First-principles data

## In4CdCu (space group P4/mcc), (101) facet
r²SCAN results
remark: perhaps lowered by a distortion
surface energy: 0.53 J/m²

## Cu2GeO3 (space group Cc)
B3LYP results
formation energy: -1.07 eV per atom

## In2Cd3Se6 (space group R3)
r²SCAN results
shear modulus: 14 GPa
Young's modulus: 37 GPa

## NiGeSb (space group P21/c), (100) facet, different cut, spin-unpolarized
r2SCAN+rVV10 results
surface energy: 1.18 J/m²